ZrAsP [No. 62], (210) face
functional: DFT (r2SCAN)
specific surface energy: 1.1 J/m²

Cu12Co2Te13 [P1]
functional: DFT (r2SCAN)
volume: 25 Å^3/atom

sodium scandium ruthenium iodide (NaSc6RuI12) [No. 146]
functional: r²SCAN+rVV10
calculated electronic band gap: 0.8 eV

SrCaGe [Pnma]
functional: r²SCAN+rVV10
formation energy: -0.7 eV/atom

ordered CsI0.25Cl0.75 [No. 123]
functional: r²SCAN+rVV10
formation energy: -2.2 eV/atom

potassium niobate (KNbO3) [No. 99]
functional: DFT (r2SCAN)
total magnetic moment per atom: 0.0 Bohr magnetons per atom

AlMgSbTe [No. 156]
functional: DD-RSH-CAM with spin-orbit coupling
offset of the lowest direct gap above the band gap calculated with DD-RSH-CAM: 0.00 eV

yttrium iridium silicide (Y2Ir6Si) [No. 225], neutral vacant Y site, under yttrium-rich conditions
functional: DFT (r2SCAN)
formation energy E_f: 6.4 eV

Ba2SiH4 [No. 44], (310) face
functional: r²SCAN+rVV10
specific surface energy: 0.4 J/m²

Sc-Pd compound ScPd7 [No. 225], (111) face
functional: DFT (r2SCAN)
specific surface energy: 1.5 J/m²

HoAgO2 [R-3m]
functional: DFT (r2SCAN)
remark: no self-trapped carrier was found
EST(h⁺): 0.00 eV

manganese tungstate (MnWO4) [No. 63]
functional: r²SCAN+U
formation energy: -2.2 eV/atom
experiment: MnWO4 (monoclinic, P2/c): formation enthalpy -1305 kJ/mol (298 K)

tantalum gallium nitride (Ta3Ga2N) [No. 213], (310) face
functional: DFT (r2SCAN)
work function Φ: 4.2 eV

potassium dysprosium copper sulfide (K2Dy4Cu4S9) [No. 12], (10-1) face
functional: DFT (r2SCAN)
specific surface energy: 0.7 J/m²

lanthanum niobium nickel silicide (LaNbNi2Si2) [No. 187]
functional: DFT (r2SCAN)
bulk modulus B0: 137 GPa

Au-Zn compound Au5Zn [No. 12], pair: Au Zn
functional: a learned potential, in random cells that it relaxed and DFT didn't
ordering energy from a machine-learning potential, with cells relaxed by the potential rather than by DFT: 2 meV per atom

manganese iron copper arsenide (Mn4Fe3CuAs4) [No. 129], (001) face
functional: RPBE
RPBE adsorption energy of H: 0.35 eV
CO adsorption energy using the revised PBE functional of Hammer, Hansen and Nørskov: -0.88 eV
RPBE adsorption energy of H relative to that of CO: 1.24 eV

silver vanadium oxide (AgV2O6) [No. 2]
functional: r²SCAN+U+rVV10
ρ_calc: 3.85 g/cc
decomposition energy ΔEd (compound minus competing phases): 70 meV per atom

Zn-Al compound ZnAl4 [No. 166], (10-17) face
functional: DFT (r2SCAN)
specific surface energy: 0.9 J/m²

BiCu2O4 [I41/a], (101) surface
functional: DFT-PBEsol
specific surface energy: 0.9 J/m²

Ni-Ir-Sn compound NiIr2Sn3 [No. 65], (001) face
functional: DFT (r2SCAN)
remark: on (001), nearest to Ni
r2SCAN E_act for surface dissociation of H2 (gas-phase initial state): 0.09 eV
ETS(H2 dissociation, r²SCAN): -0.04 eV
DFT-r2SCAN energy of side-by-side H2 dissociation products: -1.38 eV

hafnium telluride (Hf2Te) [No. 12]
functional: r²SCAN+rVV10
ρ_calc: 11.61 g/cc
decomposition energy ΔEd (compound minus competing phases): 95 meV per atom
crystal binding energy relative to isolated atoms: 5.79 eV/atom
Fermi-level density of states: 0.46 per eV per atom

La-Mg-Mn-Bi compound La4Mg3MnBi4 [No. 111]
functional: r²SCAN+rVV10
remark: the magnetic order is undecided
maximum atomic magnetic moment μ_max: 4.21 Bohr magnetons
magnetisation μ0M: 0.09 T
abs(P(EF)): 24 %
energetic preference for ferromagnetism over the lowest-lying alternative ordering: 0.0 meV per magnetic atom

WCu3AsSe3 [No. 160]
functional: DFT (r2SCAN)
calculated electronic band gap: 1.0 eV

Li3VSe4 [P-43m]
functional: r²SCAN+rVV10
total magnetic moment per atom: 0.0 Bohr magnetons per atom

PtAlSi [P42/mmc]
functional: DFT (r2SCAN)
formation energy: -0.8 eV/atom

Gd2O6S [No. 15]
functional: HSE06, on the structure from r²SCAN, of the electrons alone, at long wavelengths
birefringence magnitude: 0.077
optical index n: 1.861

ScInS3 [Pnma]
functional: hybrid DFT (HSE06)
calculated electronic band gap: 3.2 eV

La3RhC4 [C2/m], (111) surface
functional: DFT (r2SCAN)
specific surface energy: 0.8 J/m²

chalcopyrite copper aluminum ditelluride, (110) face
functional: r²SCAN+rVV10
specific surface energy: 0.5 J/m²

thorium hafnium zirconium nitride (ThHf2ZrN4) [No. 166]
functional: DFT (r2SCAN)
volume: 13 Å^3/atom

iridium silicide (Ir5Si3) [No. 194]
functional: DFT (r2SCAN)
total magnetic moment per atom: 0.0 Bohr magnetons per atom